With r2SCAN-D4/SMD//B3LYP-D4, we obtain for the aqueous-phase reaction in which H2SO5 oxidizes the Ge-H bond of a GeH(SiH3)2-H cluster used to model SiGe (3 extra explicit H2O, preassociated etchant at 1 mol/L, concerted oxidation) (remark: this method missed its lab check; the change with temperature is unreliable; B3LYP-D4 and ωB97M-V disagree, so the saddle may be misplaced; ωB97M-V's barriers for Ge and SiGe are far above those from measured etch rates) a log10 of the Eyring rate per bond in s⁻¹ (80 °C, 1 mol/L of preassociated etchant) of 1.0 and a log10 of the Eyring rate per bond in s⁻¹ (130 °C, 1 mol/L of preassociated etchant) of 1.4.
With r2SCAN+rVV10, we obtain for the reaction Si-N + H2S → Si-SH + H-N of one molecule with one Si-N bond in Si2N2O glass (at one 1.87 Å Si–N bond chosen for both a low-energy transition state and a low-energy product, with the attacked Si bonded to 1 O and 3 N and the leaving N bonded to 3 Si at 89° and 153° to the bond) (remark: this method missed its lab check on reaction energies; a learned potential made the glass) a reaction energy (from the free gas and the empty glass, negative if favourable) of -0.77 eV.
With LAK on r2SCAN geometries, we obtain for an O atom (bonded to 3 In and 1 Ga; 2.57 Å from the defect) at an O vacancy with one H 6.8 Å away (charge +1; as H on metal; the missing O was bonded to 2 In, 1 Ga and 1 Zn; the metals nearest to the vacant site are Zn at 1.9 Å, In at 1.9 Å, Ga at 2.3 Å, In at 2.5 Å and In at 3.4 Å) in amorphous mixed oxide of indium, gallium and zinc in the atomic proportions 3:2:1 (remark: such values missed their lab check; a learned potential made the glass; includes a lasting rearrangement of the glass) a quadrupole coupling C_Q of ¹⁷O of -3.47 MHz.
Calculations on perovskite BaTiO3 with 4 Sr for Ba and 4 Zr for Ti in 8 formula units (one quasi-random cell, stress-free, space group P1, pseudocubic axes a ≤ b ≤ c, single domain at 0 K and fixed strain) with DFT (LDA) (remark: the same calculation in r2SCAN+rVV10 missed its lab check; seems to include a switch that may be irreversible; the cell is polar, so this may be a frozen ferroelectric's response) yield a permittivity between fields of ±1 MV/cm (along a) of 136, a polarization induced by 1 MV/cm (along a, in the stiffer sense) of 5.53 μC/cm², an energy density stored at 1 MV/cm (along a, in the stiffer sense) of 2.66 J/cm³, a polarization induced by 1 MV/cm (along a, in the softer sense) of 18.40 μC/cm² and an energy density stored at 1 MV/cm (along a, in the softer sense) of 4.17 J/cm³.
Calculations on the recoil ejection of H from the surface of clean W(110) surface after addition of 14.2 H/nm² (hydrogen at the very top of the slab, attached through 3 H–W bonds, recoiling perpendicularly outward, 0 K, 0.85 nm² cell) with PBEsol on r2SCAN geometries (remark: the same calculation in r2SCAN missed its lab check on differences between elements' cohesive energies) yield a frozen-atom removal energy (to take neutral H far away with every atom frozen) of 3.24 eV.
With r2SCAN+rVV10//rev-vdW-DF2, we obtain for the step [CH3][N]1[Si]2[N]([CH3])[C]12[CH3]* -> cyclo[C(CH3)N(CH3)SiN(CH3)]* on Co(0001) (remark: the same calculation in rev-vdW-DF2 missed its lab check; an earlier saddle may be higher; further bonds break past the saddle) an activation barrier from the adsorbed reactant of 0.66 eV.
With r2SCAN ΔSCF on r2SCAN+rVV10 geometries, we obtain for a C atom (in C12H29N3Ta; bonded to 3 H and C; C-C 1.52 Å; one of 6 alike) of reacted Ta(NtBu)(NEt2)3 (split into C12H29N3Ta (on O and Zr) and C4H10N (on Zr)) on ZrO2(-111) (monoclinic, clean surface) (surface coverage 0.56 nm⁻²) (remark: its lab check passed, but had no case like this; other products may be lower) a core-level C 1s binding energy (from the vacuum level of the adsorbate-free surface, calibrated to one measured line) of 290.39 eV.
Calculations on the band of the torsion of CH3 bonded to N (mixed with the skeletal bend at Hf bonded to three N and O; skeletal bend at N bonded to two C and Hf; one mode per cell) at the reacting site after the step Al-O-H* + Hf(NMe2)4 → Al-O-Hf(NMe2)3* + HNMe2 (earlier: AlMe3 monomer binds at O-H and loses Me as CH4, then H2O replaces the grafted group's Me with OH, releasing CH4 (twice)) on α-cristobalite SiO2(101) with 4.9 single silanols per nm² (1.6 nm² cell) with r2SCAN+rVV10 (remark: not checked against measurements; the product may have lower forms; less sure, as it couples to atoms that were held) yield an infrared intensity (per cell, field normal to the surface) of 0.7 km/mol.
Calculations on a chemisorbed H atom on cyclopentadienyl-modified Ir(111) (2.5 ligands/nm²) (A = 1.61 nm²) with RPBE//rev-vdW-DF2 (remark: the same calculation in rev-vdW-DF2 missed its lab check on clean surfaces) yield a formation energy (against H2(g)) of -0.29 eV.
Calculations on the Ga_{Al}–Zn_{Al} complex in wurtzite AlN (charge +1, spin 1, about Cs symmetry, nucleus: Al with 4 N at 1.87 to 1.90 Å, 3.75 Å from the atom with the most spin, mean of 2 alike) with DFT-HSE06 (remark: the isotropic part lacks core polarization) yield a principal ²⁷Al hyperfine value (smallest in size) of -11.3 MHz, a principal ²⁷Al hyperfine value (middle in size) of -13.0 MHz and a principal ²⁷Al hyperfine value (largest in size) of -13.3 MHz.
With r2SCAN molecular dynamics, we obtain for the recoil ejection of AlF from the surface of initially bare Al(111), then modified (added F: 14.5 per nm²) (kick along the outward normal to the group AlF as a whole, which has 1 Al-Al and 4 Al-F bonds to the surface and whose Al lies 1.46 Å below the highest atom, 0.83 nm² cell at 0 K, one trajectory after a recoil of 8.315 eV, the departing fragment being the kicked atoms with any ligands that hung on them, less any that have broken away) a rise of the departing fragment (at 134.68 fs) of 3.53 Å, a rise of the departing fragment (at 170.64 fs) of 4.02 Å and a rise of the departing fragment (at 222.94 fs) of 4.51 Å.
With r2SCAN with half a core hole, we obtain for an O atom (of a hydroxyl; neighbours Zn at 2.04 Å (which has 5 O), In at 2.22 Å (6 O); H at 0.972 Å; 0.97 Å from the defect) at interstitial H (charge +1; as a hydroxyl; nearest metals Zn at 2.5 Å, Ga at 2.6 Å, In at 2.6 Å, Zn at 2.9 Å and In at 3.1 Å) in amorphous InGaZnO4 cooled from the melt at 270 K/ps (broadened by 1 eV, energy scale aligned to the experimental peak of ZnO) (remark: such values missed their lab check; a learned potential made the glass) an onset of the O K-edge absorption (where the cross-section reaches 0.25 Mb) of 533.07 eV, a centroid of the O K-edge absorption (over 528 to 548 eV) of 539.69 eV, a peak energy of the O K-edge absorption (1st of 3 peaks) of 535.9 eV, a peak energy of the O K-edge absorption (2nd of 3 peaks) of 538.3 eV and a peak energy of the O K-edge absorption (3rd of 3 peaks) of 546.0 eV.
Calculations on the band of the Mo-O stretch of O bonded to Hf and Mo (one mode per cell) at the reacting site after the step O-MoF5* + H2O → O-MoF4(OH)* + HF (earlier: MoF6 binds at O-H and loses F as HF) on hydroxylated monoclinic HfO2(-111), with 2.3 terminal OH and 2.3 bridging OH per nm² (1.3 nm² cell) with DFT-PBEsol (remark: other bonds also changed, which the equation doesn't show; the product may have lower forms) yield a mean length of the stretching bonds of 1.726 Å.
With transition-state theory on HSE06-D3(BJ)//r2SCAN+rVV10, we obtain for the reaction SiH2Cl2(g) → SiHCl2* + H* (dissociative adsorption) at two top atoms that face each other across a trough (bare Si and bare Si) on otherwise H-terminated Si(110) (surface supercell of 1.25 nm²) (remark: r2SCAN+rVV10 missed its lab check on barriers; a barrierless path may exist) a log10 of the rate of crossing the barrier in s⁻¹ (from the gas at 1 Torr, per free site, 400 °C) of 4.5, a log10 of the rate of crossing the barrier in s⁻¹ (from the gas at 1 Torr, per free site, 600 °C) of 4.0, a log10 of the rate of crossing the barrier in s⁻¹ (from the gas at 1 Torr, per free site, 800 °C) of 3.7 and a log10 of the rate of crossing the barrier in s⁻¹ (from the gas at 1 Torr, per free site, 1000 °C) of 3.5.
With r2SCAN + T-matrix and Boltzmann transport, we obtain for C_{i} in bixbyite In2O3 (space group Ia-3, cubic) (charge state +4, free-carrier scattering neglected) (remark: this method missed its lab check on dopants that give free carriers; the defect's scattering is probably a little low) a threshold defect concentration (lowering the lattice thermal conductivity at 300 K by 10%) of 1.4e+19 cm⁻³ and a threshold defect concentration (lowering the lattice thermal conductivity at 300 K by 50%) of 2.5e+20 cm⁻³.
Calculations on Al(OH)2(H2O)–PH2 + H2O (aqueous Al–P cleavage, AlP cluster model) (3 further explicit waters, in pure water, an alternative to the lowest path found, hydrolysis) with r2SCAN-D4/SMD//B3LYP-D4 (remark: this method missed its lab check; the metal has fewer neighbors than in many solids, so may react far more easily than its film; the metal may hold too few waters; ωB97M-V's barriers on metals are below measured ones) yield a Gibbs energy barrier at 25 °C (largest rise from the reactants or any minimum reached first) of 33.9 kJ/mol.
With HSE06 on r2SCAN geometries, we obtain for an O atom (bonded to 4 Zn; 2.78 Å from the defect) at an O vacancy with one H 3.9 Å away (charge -1; as H on metal; the missing O was bonded to 1 Ga and 3 Zn; the metals nearest to the vacant site are Zn at 1.5 Å, Zn at 1.6 Å, Zn at 1.8 Å, Zn at 2.0 Å and Zn at 3.3 Å) in non-crystalline Ga-Zn oxide of metal composition Ga:Zn = 1:2 (remark: such values missed their lab check; a learned potential made the glass; metals trap two of the electrons, and in HSE06 such forms are almost never as stable as charge +1) a quadrupole coupling C_Q of ¹⁷O of 3.22 MHz.
With HSE06 on r2SCAN geometries, we obtain for an O atom (bonded to 1 In and 3 Zn; 3.43 Å from the defect) at interstitial H (charge +1; as a hydroxyl; nearest metals Zn at 2.5 Å, Zn at 2.5 Å, In at 2.6 Å, Zn at 2.9 Å and Zn at 2.9 Å) in non-crystalline In-Zn oxide of metal composition In:Zn = 1:1 (remark: such values missed their lab check; a learned potential made the glass) a quadrupole coupling C_Q of ¹⁷O of 3.31 MHz.
With DFT-HSE06, we obtain for a near-interface O vacancy complexed with 2 H atoms at o-HfO2(100)/a-SiO2 (offset 0.3 Å from interface no. 1 toward the interior of the orthorhombic HfO2) (remark: one site in one model; not checked against measurements) a binding energy (positive if bound) relative to 2 separate atoms of interstitial H 6.4 Å into the amorphous SiO2 (Fermi level at the CBM of orthorhombic HfO2) of -1.58 eV.
Calculations on an O atom (bonded to 2 Ga and 1 Zn; 3.90 Å from the defect) at an O vacancy holding one H (charge +1; as H on metal; the missing O was bonded to 2 Ga and 1 Zn; nearest metals Ga at 1.9 Å, Zn at 2.0 Å, Ga at 2.5 Å, Ga at 2.5 Å and Zn at 3.5 Å) in non-crystalline Ga-Zn oxide of metal composition Ga:Zn = 2:1 with LAK on r2SCAN geometries (remark: such values missed their lab check; a learned potential made the glass; includes a lasting rearrangement of the glass) yield a quadrupole coupling C_Q of ¹⁷O of 4.77 MHz.
With HSE06 on r2SCAN geometries, we obtain for an O atom (bonded to 3 Ga; 2.97 Å from the defect) at an O vacancy (charge 0; the missing O was bonded to 3 Ga; nearest metals Ga at 1.6 Å, Ga at 1.6 Å, Ga at 2.7 Å, Ga at 3.1 Å and Ga at 3.6 Å) in Ga2O3 in the amorphous phase (remark: such values missed their lab check; a learned potential made the glass) a quadrupole coupling C_Q of ¹⁷O of 5.33 MHz.
With DD-r2SCAN, we obtain for Co_{Ti} in anatase TiO2 (space group I41/amd, tetragonal) (total spin moment of 2 μB in the +1 charge state and 1 μB in the 0 charge state) (remark: the same atoms are lower as another defect; a lower electronic state was found; the carrier changes its orbital on the way; such barriers missed their lab check, and real ones can be far lower) a Marcus capture barrier (electron capture at charge +1) of 0.71 eV.
With DFT (LDA), we obtain for a bilayer of GaSe-type In2SSe (S-In-In-Se from the bottom) sliding from AbbA BccB to AbbA CaaC stacking (stacking notation starts at the bottom, capitals mark anions) (remark: not checked against measurements) a lattice constant (fixed at the lone layer's) of 3.877 Å, a change in the electrostatic potential step (vacuum above minus below) of 0.8 mV, a switchable 2D polarization (half the magnitude of the change in the vertical dipole per area) of 0.004 pC/m, a sliding barrier (out of AbbA BccB stacking) of 21.87 meV per unit cell, a sliding barrier per area (out of AbbA BccB stacking) of 1.680 meV/Å² and a sliding barrier (out of AbbA CaaC stacking) of 19.16 meV per unit cell.
Calculations on Zn_{Si} in 3C-SiC (space group F-43m, cubic) (neutral charge state, spin magnetic moment 2 μB) with r2SCAN + T-matrix (remark: not checked against measurements; leaves out scattering by the defect's spin or reorientation; rough, as its spin state depends on the k-points) yield a lowest resonant phonon-scattering frequency (sharp or broad, from the scattering phase shifts) of 4.1 THz.
Calculations on the 13 O atoms (those within 4 Å of the defect) at an O vacancy (charge 0; the missing O was bonded to 1 In, 1 Ga and 1 Zn; nearest metals In at 2.3 Å, Zn at 2.3 Å, Ga at 2.6 Å, Ga at 2.6 Å and Zn at 3.2 Å) in amorphous In-Ga-Zn oxide (In:Ga:Zn = 1:4:1) with DFT-r2SCAN (remark: not checked against measurements; a learned potential made the glass; it may ionize in a larger cell; includes a lasting rearrangement of the glass) yield a mean initial-state O 1s binding-energy shift (relative to the same atoms without the defect) of -0.15 eV.
Calculations on Ag_{i} in Al7BN8 (space group Cm, monoclinic) (alloy with an ordered atomic arrangement) with DD-RSH-CAM (remark: a lower state may be missing; this method missed its lab check on levels) yield a zero phonon line (hole capture at charge 0) of 4.10 eV, a relaxation energy (hole capture at charge 0) of 1.52 eV, a mean phonon energy (hole capture at charge 0) of 82 meV, a lower bound on the Huang Rhys factor (hole capture at charge 0) of 18.5, a classical barrier to nonradiative capture (hole capture at charge 0) of 1.09 eV and an emission peak if radiative (hole capture at charge 0) of 2.58 eV.
Calculations on an In atom (neighbours O at 2.13, 2.13, 2.15, 2.33 and 2.46 Å; nearest metal Ga at 2.93 Å; 1.96 Å from the defect) with the most spin in its sphere at an O vacancy (charge +1; the missing O was bonded to 2 In and 1 Ga; nearest metals In at 2.0 Å, Ga at 2.0 Å, In at 2.0 Å, In at 3.5 Å and In at 3.9 Å) in non-crystalline In-Ga oxide of metal composition In:Ga = 2:1 with LAK on r2SCAN geometries (remark: a learned potential made the glass; the structure isn't a minimum in HSE06; it may ionize in a larger cell; this form is never the stable one in HSE06) yield a net s spin on the atom (in its PAW sphere) of 0.069 electrons, a net p spin on the atom (in its PAW sphere) of 0.047 electrons and a net d spin on the atom (in its PAW sphere) of 0.007 electrons.
With DD-PBE0 on HSE06 geometries, we obtain for the F_{O}–La_{Zr} complex in HfZrO4 (space group Pc, monoclinic) (polar orthorhombic phase, Hf and Zr in alternate (001) planes, charge -1, spin 1/2, on the O site with 1 Hf and 2 Zr at a mean 2.11 Å, about C1 symmetry, nucleus: Zr with 7 O at 2.07 to 2.22 Å, 3.3 Å from the atom with the most spin) (remark: hardly checked against measurements for such a metal; this charge is never the stable one; much of the isotropic part may be the PAW potential's error; the isotropic part is numerically unsure by about 3 MHz; the orbital term is left out, and may be large; the isotropic part lacks core polarization) an isotropic ⁹¹Zr hyperfine coupling a of 21.1 MHz.
With PBEsol on HSE06 geometries, we obtain for P on In's site next to a vacancy of In in zinc-blende InP (space group F-43m) (charge 0, spin 1/2, about Cs symmetry, nucleus: In with 4 P at 2.55 to 2.57 Å, 2.55 Å from the atom with the most spin) (remark: a lower, rearranged state exists; the isotropic part lacks core polarization) an isotropic ¹¹⁵In hyperfine coupling a of -71.5 MHz and an axial ¹¹⁵In hyperfine coupling b (A∥ = a + 2b) of -1.29 MHz.
Calculations on Ge at the Rh/TiN coincidence phase boundary with (111) planes facing each other and Ti-terminated TiN (1.00 nm² of interface per solute atom, surface cell ratio 16:13, relative rotation 13.9°, residual TiN strain -0.4% / -0.4%) with DFT-PBEsol (remark: the same calculation in r2SCAN missed its lab check; an idealized interface, with no sites tried inside the TiN; the conductor would break within itself first) yield a Rice-Wang change in the work of separation per solute atom (negative if embrittling) (solute on the Rh fracture surface) of -0.93 eV.
With LAK on r2SCAN+rVV10 geometries, we obtain for HfS2, P-3m1 phase, with 2.08% of Hf replaced by Nb (3.1 × 10^20 cm^-3) (bulk layered crystal, periodic array of neutral dopants, at the undoped r2SCAN+rVV10 lattice, site symmetry 2/m, no spin-orbit coupling) (remark: not checked against measurements; another form is close in energy, and other methods may prefer it) a magnetic moment per dopant of 1 μB, a magnetic moment on Nb of 0.66 μB and a magnetic moment on Nb's neighbors of 0.01 μB.
With DFT-r2SCAN, we obtain for Ru (space group Fm-3m, cubic) ([110] compression with full transverse and shear relaxation) (remark: past the first instability in r2SCAN) a distance between the Ru-Ru neighbours that the load stretches most (at 16% compressive strain) of 2.775 Å.